Calculated properties

compound & space group & case & functional & remark & result \\
\hline
SrMg2In9 & P4/mmm & neutral In-on-Mg antisite, 24-atom cell & DFT-r2SCAN & - & average outward relaxation of the first-neighbor shell around the defect 0.034 Å; maximum atomic displacement in the host lattice 0.060 Å \\
Hf5Ge3 & P6_3/mcm & Ni_Ge, 1/12 substitution & DFT-r2SCAN & doubtful & substitutional energy 1.30 eV \\
Y5Ni2Bi & Fmmm & V_Bi[0], 32-atom supercell, elemental reference states & PET-OMat-S (machine-learned potential) & - & formation energy 2.76 eV \\
GdCuIn & P-62m & (10-10)-oriented surface, 12.8 Å slab & DFT-r2SCAN & - & density of states N(E) averaged over approximately E_F ± 0.2 eV 0.631 states/eV per atom; spin polarization near the Fermi level 22.63 %; maximum site-projected spin moment 7.386 Bohr magnetons \\
Ti2SbTe2 & R-3m & sheet, 3 layers & r2SCAN+D3(BJ) & - & vacuum work function 4.83 eV \\
Ir2NiO6 & P42/mnm & - & DFT-HSE06 & - & magnetization M 0.22 μB per atom \\
LaSb5O12 & R-3m & Sm_La, 1/4 substitution & DFT-HSE06 & - & theoretical electronic gap between occupied and empty levels 2.999 eV; net spin magnetisation per cell 5 Bohr magnetons; maximum site-projected spin moment 4.988 Bohr magnetons \\
hexagonal perovskite BaNiO3 & - & Mo_Ni, 25% Mo doping & AM05 & - & net spin magnetisation per cell 1.998 Bohr magnetons; maximum site-projected spin moment 1.318 Bohr magnetons \\